Computed values

When a carbon interstitial defect (C_{i}) in ordered Ga0.75Al0.25P (P-43m) (ordered alloy, chemical potentials referenced to the elemental phases) is calculated with HSE06 hybrid DFT (remark: a lower state may be missing; not checked against measurements), the formation energy with Fermi level in mid gap is 4.76 eV, the most stable charge with Fermi level in mid gap is 0.00 e, the formation energy with Fermi level at valence band top (charge +2) is 3.80 eV, the formation energy with Fermi level at valence band top (charge +1) is 3.95 eV, the formation energy with Fermi level at valence band top (charge 0) is 4.76 eV and the formation energy with Fermi level at valence band top (charge -1) is 6.18 eV.

We ran r2SCAN+rVV10 with HSE06 band edges on a strontium dopant on a zinc site (Sr_{Zn}) in ordered Mg0.5Zn0.5Se (P-4m2) (ordered alloy, chemical potentials referenced to the elemental phases) (remark: not converged with the cell's size; not checked against measurements) and found that its formation energy with Fermi level in mid gap is -1.72 eV and its most stable charge with Fermi level in mid gap is 0.00 e.

We ran r2SCAN with HSE06 band edges on a lithium interstitial defect (Li_{i}) in orthorhombic lead zirconate (each chemical potential set to the energy per atom of the pure element) (remark: a lower state may be missing; not checked against measurements) and found that its formation energy with Fermi level in mid gap is -1.45 eV and its most stable charge with Fermi level in mid gap is 1 e.

We ran r2SCAN with HSE06 band edges on Zr on In's site in InAl3P4 (P-43m) (an ordered alloy, with the pure elements as reservoirs) (remark: not checked against measurements) and found that its formation energy with Fermi level in mid gap is -0.18 eV and its most stable charge with Fermi level in mid gap is 1 e.

When a tungsten interstitial defect (W_{i}) in rock-salt lead sulfide (each chemical potential set to the energy per atom of the pure element) is calculated with rev-vdW-DF2 with HSE06 band edges (remark: a lower state may be missing; not checked against measurements), the formation energy with Fermi level in mid gap is 3.74 eV and the most stable charge with Fermi level in mid gap is 4 e.

We ran HSE06 hybrid DFT on a rhenium dopant on a zirconium site (Re_{Zr}) in ordered Hf0.5Zr0.5O2 (P21) (ordered alloy, chemical potentials referenced to the elemental phases) (remark: a hybrid suits this metal reservoir poorly; not checked against measurements) and found that its formation energy with Fermi level in mid gap is 7.51 eV, its most stable charge with Fermi level in mid gap is 1 e, its formation energy with Fermi level at valence band top (charge +3) is 1.14 eV, its formation energy with Fermi level at valence band top (charge +2) is 2.74 eV, its formation energy with Fermi level at valence band top (charge +1) is 4.64 eV and its formation energy with Fermi level at valence band top (charge 0) is 7.68 eV.

We ran rev-vdW-DF2 with HSE06 band edges on an iron dopant on a titanium site (Fe_{Ti}) in rhombohedral barium titanate (each chemical potential set to the energy per atom of the pure element) (remark: not checked against measurements) and found that its formation energy with Fermi level in mid gap is 6.21 eV and its most stable charge with Fermi level in mid gap is -1 e.

When a titanium dopant on an aluminum site (Ti_{Al}) in ordered AlSb0.75As0.25 (P-43m) (ordered alloy, chemical potentials referenced to the elemental phases) is calculated with rev-vdW-DF2 with HSE06 band edges (remark: not checked against measurements), the formation energy with Fermi level in mid gap is 1.12 eV and the most stable charge with Fermi level in mid gap is 1 e.

When a calcium dopant on an aluminum site (Ca_{Al}) in ordered Ga0.125Al0.875N (Cm) (ordered compound, not a random alloy, Wyckoff site 2a, 4 × N at d_avg = 1.90 Å, Δμi = 0 for every element i (relative to the pure element)) is calculated with rev-vdW-DF2 with HSE06 band edges (remark: not converged with the cell's size; not checked against measurements), the formation energy with Fermi level in mid gap is 2.98 eV and the most stable charge with Fermi level in mid gap is -1 e.

When a palladium interstitial defect (Pd_{i}) in ordered Mg0.75Cd0.25Te (P-43m) (ordered alloy, chemical potentials referenced to the elemental phases) is calculated with rev-vdW-DF2 with HSE06 band edges (remark: a lower state may be missing; not checked against measurements), the formation energy with Fermi level in mid gap is 0.65 eV and the most stable charge with Fermi level in mid gap is 0.00 e.

We ran r2SCAN+rVV10 with HSE06 band edges on an arsenic dopant on a sulfur site (As_{S}) in stibnite antimony trisulfide (4c Wyckoff site, 3-fold coordinated by antimony at 2.72 Å on average, optimal growth conditions for incorporation, arsenic and sulfur chemical potentials of -0.06 and -0.53 eV relative to the pure elements) (remark: not checked against measurements) and found that its formation energy with Fermi level in mid gap is 0.71 eV.

When an erbium dopant on a hafnium site (Er_{Hf}) in hafnium silicate (I41/amd) (each chemical potential set to the energy per atom of the pure element) is calculated with rev-vdW-DF2 with HSE06 band edges (remark: the guest's 4f shell is frozen; not checked against measurements), the formation energy with Fermi level in mid gap is 0.41 eV and the most stable charge with Fermi level in mid gap is -1 e.

When a Ce-on-Ge substitution in alpha-germanium monoselenide (#62) (μ_i = μ_i(pure element) for every species) is calculated with rev-vdW-DF2 with HSE06 band edges (remark: not converged with the cell's size; not checked against measurements), the formation energy with Fermi level in mid gap is -3.09 eV and the most stable charge with Fermi level in mid gap is 1 e.

When an antimony dopant on a zinc site (Sb_{Zn}) in ordered ZnSe0.25S0.75 (P-43m) (ordered alloy, chemical potentials referenced to the elemental phases) is calculated with HSE06 hybrid DFT (remark: not checked against measurements), the formation energy with Fermi level in mid gap is 3.27 eV, the most stable charge with Fermi level in mid gap is 1 e, the formation energy with Fermi level at valence band top (charge +3) is 1.23 eV, the formation energy with Fermi level at valence band top (charge +2) is 1.37 eV, the formation energy with Fermi level at valence band top (charge +1) is 1.75 eV and the formation energy with Fermi level at valence band top (charge 0) is 3.87 eV.

When a nitrogen interstitial defect (N_{i}) in ordered Mg0.25Zn0.75Se (P-43m) (ordered alloy, chemical potentials referenced to the elemental phases) is calculated with r2SCAN with HSE06 band edges (remark: a lower state may be missing; not checked against measurements), the formation energy with Fermi level in mid gap is 3.33 eV and the most stable charge with Fermi level in mid gap is 0.00 e.

We ran r2SCAN with HSE06 band edges on interstitial Pt in BN (F-43m) (with the pure elements as reservoirs) (remark: a lower state may be missing; the guest may have taken a host atom's site; not converged with the cell's size; not checked against measurements) and found that its formation energy with Fermi level in mid gap is 19.42 eV and its most stable charge with Fermi level in mid gap is 1 e.